crystal; space group; case; theory; remark; result
A-lanthanum(III) oxide; -; Ta at the La position; r2SCAN with HSE06 band edges; further charges may be stable; "number of unpaired spins in charge state +2 0.00; number of unpaired spins in charge state +1 1; number of unpaired spins in charge state 0 0.00; number of unpaired spins in charge state -3 1; number of unpaired spins in charge state -4 0.00"
C2 Na2 Pt1(11-20) surface; P-3m1, no. 164; outermost layer C2 Na2 Pt1, subsurface C2 Na2 Pt1; r2SCAN; -; specific surface energy 0.51 J m-2
Bi3ScO6; R-3; Sn on Bi's site; DD-RSH-CAM; -; "transition level ε(+1/-1) measured from the VBM 2.64 eV; transition level ε(+1/-1) measured down from the CBM 1.42 eV"
Tb2S3; Pnma; Y on Tb's site, site 4c at 0.01 0.25 0.19, in the growth that favours it most; r2SCAN with HSE06 band edges; -; "ΔEf(q = +2) with the Fermi energy at the VBM 0.59 eV; ΔEf(q = 0) with the Fermi energy at the VBM -0.01 eV"
3C-silicon carbide; -; interstitial H complexed with P at the Si position; HSE06; -; "metastable transition level ε(+2/+1) measured from the VBM 1.84 eV; metastable transition level ε(+2/+1) measured down from the CBM 0.38 eV; metastable transition level ε(+1/0) measured from the VBM 0.86 eV; metastable donor ionization energy (+1/0) 1.37 eV"
scandium carbodiimide(11-20) surface; R-3c, no. 167; outermost layer CN4, subsurface 2 C, from the bulk band edges; r2SCAN; -; ionisation energy 7.24 eV
V3Se4; C2/m; dilute Al solute; r2SCAN; it replaces V; "solution energy at the solubility limit 0.28 eV; misfit volume ΔV 3.5 Å³ per solute atom"
Ba1 S2 Sn1(010) surface; P21/c, no. 14; outermost layer BaS, subsurface Sn, from the bulk band edges; r2SCAN+rVV10; -; electron affinity (EA) 1.92 eV
Ba2 Li1 N4 Re1(001) surface; P21/m, no. 11; outermost layer Ba, subsurface LiN, from the bulk band edges; r2SCAN; -; ionisation energy 3.19 eV
ZnIn2TeSe3; P1; Ho on In's site, site 1a at 0.26 0.77 0.51; r2SCAN+rVV10 with HSE06 band edges; 4f levels left out; "transition level ε(+1/0) measured from the VBM 0.20 eV; donor ionization energy (+1/0) 1.46 eV"
Hf1 Ir1 Mg1 Rh1(100) surface; F-43m, no. 216; outermost layer RhIr, subsurface MgHf and, on the other side, outermost layer MgHf, subsurface RhIr; r2SCAN; -; "mean surface energy γ 2.72 J m-2; directionally averaged mean tensile surface stress f 1.3 N/m"
Cu1 K1 S3 Zr1; Cmcm, no. 63; missing S atom, 8f site at (0, 0.38, 0.55), most favorable growth conditions for the defect; r2SCAN with HSE06 band edges; -; "ΔEf(q = +2) with the Fermi energy at the VBM -0.37 eV; ΔEf(q = 0) with the Fermi energy at the VBM 1.98 eV"
wurtzite zinc(II) oxide; -; interstitial vanadium diffusion, charge state +3, unpaired electrons: 2; CCSD(T) embedded in RPA+; "In r2SCAN a form with the displaced host atom further from the guest, or the host further rearranged, lies up to 0.3 eV below the lowest compact form; this method missed its lab check"; E_mig for diffusion in three dimensions 1.32 eV
β-gallia; -; interstitial vanadium diffusion, charge state +3, unpaired electrons: 2; RPA+ on r2SCAN's orbitals; "In r2SCAN a form with the displaced host atom further from the guest, or the host further rearranged, lies up to 0.2 eV below the lowest compact form; this method missed its lab check"; migration energy along the [0 0 1] direction 0.74 eV
rutile vanadium dioxide(100) surface; P42/mnm, no. 136; outermost layer O, subsurface V; r2SCAN; -; vertical relaxation of surface oxygen (negative towards the centre of the slab) 0.06 Å
Ge0.75Pb0.25Se; Pnma, no. 62; random mixed crystal; HSE06; -; "calculated band gap in the presence of spin-orbit coupling 1.33 eV; calculated smallest direct gap 1.54 eV"
C6H6Cl2FeN2S2(201) surface; C2/c, no. 15; outermost layer H, subsurface H, C, C (out of CCl), Cl (out of CCl), H, S, N and FeC2; r2SCAN+rVV10; -; specific surface energy 0.17 J m-2
Ca3(BO3)2; R-3c; (10-11) surface, ending in O over CaBO; r2SCAN; -; mean in-plane tensile surface stress 0.1 N/m
Al1 Pt1 Ta1(100) surface; F-43m, no. 216; outermost layer TaAl, subsurface Pt, from the bulk band edges; r2SCAN; -; ionisation energy 4.80 eV
Ni2 Pt3 Zn1(103) surface; P4/mmm, no. 123; outermost layer Ni2 Pt3 Zn1, subsurface Ni2 Pt3 Zn1; r2SCAN; -; specific surface energy 1.63 J m-2
TmMnGe; P-62m; (0001) surface, ending in Tm3Ge over Mn3Ge2 and, on the other side, ending in Mn3Ge2 over Tm3Ge; r2SCAN; -; "mean surface energy γ 1.62 J m-2; directionally averaged mean tensile surface stress f 1.3 N/m"
diamond cubic silicon; -; N–vacancy pair; HSE06; the host may rearrange around v_Si(-2); association energy (energy released on pairing) for EF at the CBM 1.98 eV
Te1 Zr3(100) surface; I-4, no. 82; outermost layer Zr, subsurface Te; r2SCAN; -; specific surface energy 1.55 J m-2
half-Heusler TiPtSn(100) surface; F-43m, no. 216; outermost layer TiSn, subsurface Pt, from the bulk band edges; HSE06; -; ionisation energy 4.77 eV
InSiS3; C2/m; F on S's site, site 4i at 0.31 0 0.11, in the growth that favours it most; r2SCAN+rVV10 with HSE06 band edges; -; "ΔEf(q = +1) with the Fermi energy at the VBM -0.78 eV; ΔEf(q = 0) with the Fermi energy at the VBM 0.98 eV; ΔEf(q = -1) with the Fermi energy at the VBM 2.82 eV"
S3 Se1 Zn4; P-43m, no. 215; -; r2SCAN; -; E_form -0.94 eV per atom
hexagonal germanium oxide; -; Y at the Ge position; HSE06; Y_Ge can rearrange into a lower defect; "acceptor ionization energy (0/-1) 1.75 eV; transition level ε(0/-1) measured down from the CBM 3.72 eV"
BZT (barium zinc tantalate); -; (10-11) surface plane, outermost layer half a plane of ZnO2, subsurface BaO; r2SCAN; -; specific surface energy 1.19 J m-2
monazite-type strontium chromate(001) surface; -; outermost layer O, subsurface 2 O, from the bulk band edges; r2SCAN; -; electron affinity (EA) 4.71 eV
CdZn2Te3; Cc; V on Zn's site, site 4a at 0.0 0.25 0.5, in the growth that favours it most; r2SCAN+rVV10 with HSE06 band edges; -; defect formation enthalpy with the Fermi energy at midgap 1.16 eV
sulvanite Cu3NbTe4; P-43m; self-trapped hole; r2SCAN+rVV10; no self-trapped carrier was found; E_trap 0.00 eV
Hf2 N2 O1; I4/mmm, no. 139; C at the O position; r2SCAN with HSE06 band edges; -; emission linewidth at 300 K for hole capture by the -1 charge state 0.46 eV